First-principles data

r²SCAN predicts that orthorhombic Ba5AlIr2O11 (barium aluminum iridium oxide) (Pnma) has an incompressibility of 90 GPa. r²SCAN predicts that rhombohedral Mg-Zr-Rh-Zn compound MgZr2Rh4Zn (R-3m) has an incompressibility of 175 GPa. r²SCAN gives W2Co3Si (P63/mmc) an incompressibility of 315 GPa. r²SCAN predicts that cubic Rb2KInF6 has an incompressibility of 38 GPa. r²SCAN gives monoclinic NiSiAsP2 (Cm) an incompressibility of 114 GPa. r²SCAN gives orthorhombic La-Zn-Sn compound La3Zn2Sn2 (Immm) an incompressibility of 58 GPa. r²SCAN gives MgAg2Al (P4/mmm) an incompressibility of 88 GPa. r²SCAN gives orthorhombic Cs2Zn(N3)4 (Pca21) an incompressibility of 13 GPa. r2SCAN+U predicts that rhombohedral Ba2MnTiO6 (barium manganese titanium oxide) (R-3m) has an incompressibility of 140 GPa. r²SCAN gives tetragonal Cr2AlSi3 (chromium aluminum silicide) (P4mm) an incompressibility of 189 GPa. r²SCAN gives Mg5NiAu4 (P4/mmm) an incompressibility of 94 GPa. r²SCAN gives alpha-ZrPt an incompressibility of 178 GPa.